GeNb4S4 (I4/mcm), (110) surface
functional: r2SCAN
surface formation energy: 0.01 J/m²

Zr$_{12}$CdTlC$_{6}$Te$_{4}$ (P3)
functional: r2SCAN
shear modulus G: 83 GPa
tensile modulus: 206 GPa